Simulation summary

At the binary-encounter-Bethe (BEB) theory on Hartree-Fock orbitals with an ωB97M-V threshold level, gaseous SiHMe2Cl (name: chlorodimethylsilane) (remark: not checked against measurements) shows an ionization rate constant Kiz for Maxwellian electrons at Te = 2 eV of 1.8e-16 m³/s and an ionization rate constant Kiz for Maxwellian electrons at Te = 3 eV of 1.8e-15 m³/s.
According to binary-encounter-Bethe (BEB) theory on G0W0 levels//ωB97X-D3(BJ), gaseous GaCl3(NHMe2) (name: trichloro(dimethylamine)gallium) (remark: not checked against measurements) has an ionization rate constant Kiz for Maxwellian electrons at Te = 2 eV of 3.9e-16 m³/s, an ionization rate constant Kiz for Maxwellian electrons at Te = 3 eV of 3.7e-15 m³/s, an ionization rate constant Kiz for Maxwellian electrons at Te = 5 eV of 2.7e-14 m³/s and an ionization rate constant Kiz for Maxwellian electrons at Te = 10 eV of 1.4e-13 m³/s.
At the binary-encounter-Bethe (BEB) theory on Hartree-Fock orbitals with an ωB97M-V threshold level, gaseous V(NMe2)4 (name: tetrakis(dimethylamido)vanadium) (remark: not checked against measurements) shows an ionization rate constant Kiz for Maxwellian electrons at Te = 2 eV of 1.1e-15 m³/s and an ionization rate constant Kiz for Maxwellian electrons at Te = 3 eV of 7.2e-15 m³/s.
According to binary-encounter-Bethe (BEB) theory on G0W0 levels//ωB97X-D3(BJ), gaseous GaMe(iPr) (name: isopropyl(methyl)gallium) (remark: not checked against measurements) has an ionization rate constant Kiz for Maxwellian electrons at Te = 2 eV of 8.4e-16 m³/s, an ionization rate constant Kiz for Maxwellian electrons at Te = 3 eV of 4.9e-15 m³/s, an ionization rate constant Kiz for Maxwellian electrons at Te = 5 eV of 2.6e-14 m³/s and an ionization rate constant Kiz for Maxwellian electrons at Te = 10 eV of 1.2e-13 m³/s.
At the binary-encounter-Bethe (BEB) theory on G0W0 levels//ωB97X-D3(BJ) level, gaseous WF4Cl (name: chlorotetrafluorotungsten) (remark: not checked against measurements) shows an ionization rate constant Kiz for Maxwellian electrons at Te = 2 eV of 1.1e-16 m³/s, an ionization rate constant Kiz for Maxwellian electrons at Te = 3 eV of 1.1e-15 m³/s, an ionization rate constant Kiz for Maxwellian electrons at Te = 5 eV of 9.1e-15 m³/s and an ionization rate constant Kiz for Maxwellian electrons at Te = 10 eV of 6e-14 m³/s.
At the binary-encounter-Bethe (BEB) theory on G0W0 levels//ωB97X-D3(BJ) level, gaseous SiBrI3 (name: bromotriiodosilane) (remark: not checked against measurements) shows an ionization rate constant Kiz for Maxwellian electrons at Te = 2 eV of 1.1e-15 m³/s, an ionization rate constant Kiz for Maxwellian electrons at Te = 3 eV of 8.2e-15 m³/s, an ionization rate constant Kiz for Maxwellian electrons at Te = 5 eV of 4.7e-14 m³/s and an ionization rate constant Kiz for Maxwellian electrons at Te = 10 eV of 2.1e-13 m³/s.
At the binary-encounter-Bethe (BEB) theory on G0W0 levels//ωB97X-D3(BJ) level, gaseous Ge(OH)(hfac) (name: (hexafluoroacetylacetonato)(hydroxo)germanium) (remark: not checked against measurements) shows an ionization rate constant Kiz for Maxwellian electrons at Te = 2 eV of 2.6e-16 m³/s, an ionization rate constant Kiz for Maxwellian electrons at Te = 3 eV of 2.4e-15 m³/s, an ionization rate constant Kiz for Maxwellian electrons at Te = 5 eV of 1.9e-14 m³/s and an ionization rate constant Kiz for Maxwellian electrons at Te = 10 eV of 1.2e-13 m³/s.
At the binary-encounter-Bethe (BEB) theory on G0W0 levels//ωB97X-D3(BJ) level, gaseous Ti(OiPr)4 (name: tetraisopropoxotitanium (TTIP)) (remark: not checked against measurements) shows an ionization rate constant Kiz for Maxwellian electrons at Te = 2 eV of 8.7e-16 m³/s, an ionization rate constant Kiz for Maxwellian electrons at Te = 3 eV of 7.8e-15 m³/s, an ionization rate constant Kiz for Maxwellian electrons at Te = 5 eV of 5.5e-14 m³/s and an ionization rate constant Kiz for Maxwellian electrons at Te = 10 eV of 3e-13 m³/s.
At the binary-encounter-Bethe (BEB) theory on Hartree-Fock orbitals with an ωB97M-V threshold level, gaseous ZnMe(OEt) (name: ethoxo(methyl)zinc) (remark: not checked against measurements) shows an ionization rate constant Kiz for Maxwellian electrons at Te = 2 eV of 2.6e-16 m³/s, an ionization rate constant Kiz for Maxwellian electrons at Te = 3 eV of 2.1e-15 m³/s and an ionization rate constant Kiz for Maxwellian electrons at Te = 5 eV of 1.5e-14 m³/s.
According to binary-encounter-Bethe (BEB) theory on Hartree-Fock orbitals with an ωB97M-V threshold, gaseous HfCl3(hmds) (name: (bis(trimethylsilyl)amido)trichlorohafnium) (remark: not checked against measurements) has an ionization rate constant Kiz for Maxwellian electrons at Te = 2 eV of 5.1e-16 m³/s, an ionization rate constant Kiz for Maxwellian electrons at Te = 3 eV of 5.2e-15 m³/s, an ionization rate constant Kiz for Maxwellian electrons at Te = 5 eV of 4.1e-14 m³/s and an ionization rate constant Kiz for Maxwellian electrons at Te = 10 eV of 2.4e-13 m³/s.
According to binary-encounter-Bethe (BEB) theory on Hartree-Fock orbitals with an ωB97M-V threshold, gaseous MgCpPh (name: (cyclopentadienyl)(phenyl)magnesium) (remark: not checked against measurements) has an ionization rate constant Kiz for Maxwellian electrons at Te = 2 eV of 1.3e-15 m³/s, an ionization rate constant Kiz for Maxwellian electrons at Te = 3 eV of 8.2e-15 m³/s, an ionization rate constant Kiz for Maxwellian electrons at Te = 5 eV of 4.4e-14 m³/s and an ionization rate constant Kiz for Maxwellian electrons at Te = 10 eV of 2e-13 m³/s.
At the binary-encounter-Bethe (BEB) theory on G0W0 levels//ωB97X-D3(BJ) level, gaseous Rh(NH2)3 (name: triamidorhodium) (remark: not checked against measurements) shows an ionization rate constant Kiz for Maxwellian electrons at Te = 2 eV of 1e-15 m³/s, an ionization rate constant Kiz for Maxwellian electrons at Te = 3 eV of 6.2e-15 m³/s, an ionization rate constant Kiz for Maxwellian electrons at Te = 5 eV of 3.1e-14 m³/s and an ionization rate constant Kiz for Maxwellian electrons at Te = 10 eV of 1.3e-13 m³/s.
At the binary-encounter-Bethe (BEB) theory on G0W0 levels//ωB97X-D3(BJ) level, gaseous C5F10O (name: perfluoro(3-methyl-2-butanone)) (remark: not checked against measurements) shows an ionization rate constant Kiz for Maxwellian electrons at Te = 2 eV of 4.2e-17 m³/s, an ionization rate constant Kiz for Maxwellian electrons at Te = 3 eV of 6.9e-16 m³/s, an ionization rate constant Kiz for Maxwellian electrons at Te = 5 eV of 8.3e-15 m³/s and an ionization rate constant Kiz for Maxwellian electrons at Te = 10 eV of 7.2e-14 m³/s.
According to binary-encounter-Bethe (BEB) theory on G0W0 levels//ωB97X-D3(BJ), gaseous CFCl2 (name: dichlorofluoromethyl radical) (remark: not checked against measurements) has an ionization rate constant Kiz for Maxwellian electrons at Te = 2 eV of 1.4e-16 m³/s, an ionization rate constant Kiz for Maxwellian electrons at Te = 3 eV of 1.3e-15 m³/s, an ionization rate constant Kiz for Maxwellian electrons at Te = 5 eV of 9.8e-15 m³/s and an ionization rate constant Kiz for Maxwellian electrons at Te = 10 eV of 5.6e-14 m³/s.
At the binary-encounter-Bethe (BEB) theory on G0W0 levels//ωB97X-D3(BJ) level, gaseous GaH3(NHMe2) (name: (dimethylamine)trihydridogallium) (remark: not checked against measurements) shows an ionization rate constant Kiz for Maxwellian electrons at Te = 2 eV of 3.5e-16 m³/s, an ionization rate constant Kiz for Maxwellian electrons at Te = 3 eV of 2.8e-15 m³/s, an ionization rate constant Kiz for Maxwellian electrons at Te = 5 eV of 1.8e-14 m³/s and an ionization rate constant Kiz for Maxwellian electrons at Te = 10 eV of 9e-14 m³/s.
According to binary-encounter-Bethe (BEB) theory on G0W0 levels//ωB97X-D3(BJ), gaseous MoO2Cl2(py) (name: dichlorodioxo(pyridine)molybdenum) (remark: not checked against measurements) has an ionization rate constant Kiz for Maxwellian electrons at Te = 2 eV of 5.1e-16 m³/s, an ionization rate constant Kiz for Maxwellian electrons at Te = 3 eV of 4.7e-15 m³/s, an ionization rate constant Kiz for Maxwellian electrons at Te = 5 eV of 3.3e-14 m³/s and an ionization rate constant Kiz for Maxwellian electrons at Te = 10 eV of 1.8e-13 m³/s.
According to binary-encounter-Bethe (BEB) theory on G0W0 levels//ωB97X-D3(BJ), gaseous IrF4 (name: iridium tetrafluoride) (remark: not checked against measurements) has an ionization rate constant Kiz for Maxwellian electrons at Te = 2 eV of 4.1e-17 m³/s, an ionization rate constant Kiz for Maxwellian electrons at Te = 3 eV of 5.8e-16 m³/s, an ionization rate constant Kiz for Maxwellian electrons at Te = 5 eV of 5.9e-15 m³/s and an ionization rate constant Kiz for Maxwellian electrons at Te = 10 eV of 4.4e-14 m³/s.
At the binary-encounter-Bethe (BEB) theory on G0W0 levels//ωB97X-D3(BJ) level, gaseous IrOCl (name: chlorooxoiridium) (remark: not checked against measurements) shows an ionization rate constant Kiz for Maxwellian electrons at Te = 2 eV of 2.6e-16 m³/s, an ionization rate constant Kiz for Maxwellian electrons at Te = 3 eV of 2.1e-15 m³/s, an ionization rate constant Kiz for Maxwellian electrons at Te = 5 eV of 1.4e-14 m³/s and an ionization rate constant Kiz for Maxwellian electrons at Te = 10 eV of 7.3e-14 m³/s.
At the binary-encounter-Bethe (BEB) theory on G0W0 levels//ωB97X-D3(BJ) level, gaseous FeCpCl (name: chloro(cyclopentadienyl)iron) (remark: not checked against measurements) shows an ionization rate constant Kiz for Maxwellian electrons at Te = 2 eV of 5.7e-16 m³/s, an ionization rate constant Kiz for Maxwellian electrons at Te = 3 eV of 4.2e-15 m³/s, an ionization rate constant Kiz for Maxwellian electrons at Te = 5 eV of 2.6e-14 m³/s and an ionization rate constant Kiz for Maxwellian electrons at Te = 10 eV of 1.3e-13 m³/s.
At the binary-encounter-Bethe (BEB) theory on G0W0 levels//ωB97X-D3(BJ) level, gaseous GaEt3 (name: triethylgallium (TEGa)) (remark: not checked against measurements) shows an ionization rate constant Kiz for Maxwellian electrons at Te = 2 eV of 5.8e-16 m³/s, an ionization rate constant Kiz for Maxwellian electrons at Te = 3 eV of 4.6e-15 m³/s, an ionization rate constant Kiz for Maxwellian electrons at Te = 5 eV of 3e-14 m³/s and an ionization rate constant Kiz for Maxwellian electrons at Te = 10 eV of 1.5e-13 m³/s.
According to binary-encounter-Bethe (BEB) theory on G0W0 levels//ωB97X-D3(BJ), gaseous LuO (name: lutetium monoxide) (remark: not checked against measurements) has an ionization rate constant Kiz for Maxwellian electrons at Te = 2 eV of 8.8e-16 m³/s, an ionization rate constant Kiz for Maxwellian electrons at Te = 3 eV of 4.3e-15 m³/s, an ionization rate constant Kiz for Maxwellian electrons at Te = 5 eV of 1.8e-14 m³/s and an ionization rate constant Kiz for Maxwellian electrons at Te = 10 eV of 6.6e-14 m³/s.
According to binary-encounter-Bethe (BEB) theory on G0W0 levels//ωB97X-D3(BJ), gaseous PdOF (name: fluorooxopalladium) (remark: not checked against measurements) has an ionization rate constant Kiz for Maxwellian electrons at Te = 2 eV of 8.8e-17 m³/s, an ionization rate constant Kiz for Maxwellian electrons at Te = 3 eV of 9.7e-16 m³/s, an ionization rate constant Kiz for Maxwellian electrons at Te = 5 eV of 7.7e-15 m³/s and an ionization rate constant Kiz for Maxwellian electrons at Te = 10 eV of 4.6e-14 m³/s.
According to binary-encounter-Bethe (BEB) theory on G0W0 levels//ωB97X-D3(BJ), gaseous AsH(vinyl) (name: hydrido(vinyl)arsenic) (remark: not checked against measurements) has an ionization rate constant Kiz for Maxwellian electrons at Te = 2 eV of 4.8e-16 m³/s, an ionization rate constant Kiz for Maxwellian electrons at Te = 3 eV of 3.2e-15 m³/s, an ionization rate constant Kiz for Maxwellian electrons at Te = 5 eV of 1.8e-14 m³/s and an ionization rate constant Kiz for Maxwellian electrons at Te = 10 eV of 8.1e-14 m³/s.
At the binary-encounter-Bethe (BEB) theory on G0W0 levels//ωB97X-D3(BJ) level, gaseous CoF2(OH) (name: difluoro(hydroxo)cobalt) (remark: not checked against measurements) shows an ionization rate constant Kiz for Maxwellian electrons at Te = 2 eV of 3.8e-17 m³/s, an ionization rate constant Kiz for Maxwellian electrons at Te = 3 eV of 5.2e-16 m³/s, an ionization rate constant Kiz for Maxwellian electrons at Te = 5 eV of 5e-15 m³/s and an ionization rate constant Kiz for Maxwellian electrons at Te = 10 eV of 3.5e-14 m³/s.
According to binary-encounter-Bethe (BEB) theory on G0W0 levels//ωB97X-D3(BJ), gaseous SnMe3(Me-amd) (name: (N,N'-dimethylacetamidinato)trimethyltin) (remark: not checked against measurements) has an ionization rate constant Kiz for Maxwellian electrons at Te = 2 eV of 1.1e-15 m³/s, an ionization rate constant Kiz for Maxwellian electrons at Te = 3 eV of 7.5e-15 m³/s, an ionization rate constant Kiz for Maxwellian electrons at Te = 5 eV of 4.5e-14 m³/s and an ionization rate constant Kiz for Maxwellian electrons at Te = 10 eV of 2.2e-13 m³/s.
According to binary-encounter-Bethe (BEB) theory on G0W0 levels//ωB97X-D3(BJ), gaseous GaMe2(hfac) (name: (hexafluoroacetylacetonato)dimethylgallium) (remark: not checked against measurements) has an ionization rate constant Kiz for Maxwellian electrons at Te = 2 eV of 2.9e-16 m³/s, an ionization rate constant Kiz for Maxwellian electrons at Te = 3 eV of 2.8e-15 m³/s, an ionization rate constant Kiz for Maxwellian electrons at Te = 5 eV of 2.2e-14 m³/s and an ionization rate constant Kiz for Maxwellian electrons at Te = 10 eV of 1.4e-13 m³/s.
According to binary-encounter-Bethe (BEB) theory on Hartree-Fock orbitals with an ωB97M-V threshold, gaseous NbCl5(OMe2) (name: pentachloro(dimethyl ether)niobium) (remark: not checked against measurements) has an ionization rate constant Kiz for Maxwellian electrons at Te = 2 eV of 3.3e-16 m³/s, an ionization rate constant Kiz for Maxwellian electrons at Te = 3 eV of 3.5e-15 m³/s, an ionization rate constant Kiz for Maxwellian electrons at Te = 5 eV of 2.8e-14 m³/s and an ionization rate constant Kiz for Maxwellian electrons at Te = 10 eV of 1.6e-13 m³/s.
At the binary-encounter-Bethe (BEB) theory on G0W0 levels//ωB97X-D3(BJ) level, gaseous Ti(OMe)4(OH2) (name: aquatetramethoxotitanium) (remark: not checked against measurements) shows an ionization rate constant Kiz for Maxwellian electrons at Te = 2 eV of 5.4e-16 m³/s, an ionization rate constant Kiz for Maxwellian electrons at Te = 3 eV of 4.6e-15 m³/s, an ionization rate constant Kiz for Maxwellian electrons at Te = 5 eV of 3.1e-14 m³/s and an ionization rate constant Kiz for Maxwellian electrons at Te = 10 eV of 1.7e-13 m³/s.
At the binary-encounter-Bethe (BEB) theory on G0W0 levels//ωB97X-D3(BJ) level, gaseous Zr(OMe)4(CO) (name: carbonyltetramethoxozirconium) (remark: not checked against measurements) shows an ionization rate constant Kiz for Maxwellian electrons at Te = 2 eV of 6e-16 m³/s, an ionization rate constant Kiz for Maxwellian electrons at Te = 3 eV of 4.9e-15 m³/s, an ionization rate constant Kiz for Maxwellian electrons at Te = 5 eV of 3.3e-14 m³/s and an ionization rate constant Kiz for Maxwellian electrons at Te = 10 eV of 1.8e-13 m³/s.
According to binary-encounter-Bethe (BEB) theory on G0W0 levels//ωB97X-D3(BJ), gaseous SiF3(OMe) (name: trifluoro(methoxy)silane) (remark: not checked against measurements) has an ionization rate constant Kiz for Maxwellian electrons at Te = 2 eV of 4e-17 m³/s, an ionization rate constant Kiz for Maxwellian electrons at Te = 3 eV of 5.6e-16 m³/s, an ionization rate constant Kiz for Maxwellian electrons at Te = 5 eV of 5.8e-15 m³/s and an ionization rate constant Kiz for Maxwellian electrons at Te = 10 eV of 4.4e-14 m³/s.
According to binary-encounter-Bethe (BEB) theory on G0W0 levels//ωB97X-D3(BJ), gaseous Ge(tBu)Cl3 (name: (tert-butyl)trichlorogermane) (remark: not checked against measurements) has an ionization rate constant Kiz for Maxwellian electrons at Te = 2 eV of 3.9e-16 m³/s, an ionization rate constant Kiz for Maxwellian electrons at Te = 3 eV of 3.9e-15 m³/s, an ionization rate constant Kiz for Maxwellian electrons at Te = 5 eV of 3e-14 m³/s and an ionization rate constant Kiz for Maxwellian electrons at Te = 10 eV of 1.7e-13 m³/s.
At the binary-encounter-Bethe (BEB) theory on Hartree-Fock orbitals with an ωB97M-V threshold level, gaseous Hf(NCO) (name: (isocyanato)hafnium) (remark: not checked against measurements; its ionization threshold is unsure) shows an ionization rate constant Kiz for Maxwellian electrons at Te = 2 eV of 1.7e-15 m³/s, an ionization rate constant Kiz for Maxwellian electrons at Te = 3 eV of 7.6e-15 m³/s and an ionization rate constant Kiz for Maxwellian electrons at Te = 5 eV of 2.9e-14 m³/s.